Calculated properties

CaRu2Ga3 in Cmcm / HSE06 (remark: doubtful: it includes the strain energy of another functional's geometry) / formation energy: -0.46 eV per atom
niobium palladium antimonide Nb2Pd9Sb in No. 123, neutral niobium monovacancy, cell size N_atoms = 24 / HSE06 / density of states within about 0.4 eV of the Fermi energy: 0.315 states/eV per atom
copper gallium oxide CuGa5O8 in No. 216, neutral oxygen monovacancy (next to 1 Cu and 3 Ga), cell size N_atoms = 28 / r2SCAN / average outward displacement of the defect's nearest neighbors: -0.268 Å / maximum atomic displacement in the host lattice: 0.738 Å
HfCoPt2 in P4/mmm / r2SCAN / density of states within about 0.4 eV of the Fermi energy: 0.354 states/eV per atom / DOS spin polarization near E_F: -62.53 % / largest local spin magnetic moment μ_spin: 1.200 μ_B